Calculated properties

We ran HSE06+BSE on Sr2SH2 (#164) (applied [1-100]–[0001] shear of +4.5%) and found that its lowest direct exciton binding energy is 0.672 eV, its lowest bright exciton energy is 3.287 eV, its strong-absorption onset (α = 10 μm⁻¹) is 3.225 eV, its R(589 nm) is 15.05 % and its index of refraction n for 589 nm light is 2.268.